DFT results

## HfVNb₂N₄ (space group P2/m, No. 10), (100)-plane biaxial strain: -1.6%
DFT-LDA results
calculated energy gap: 0.0 eV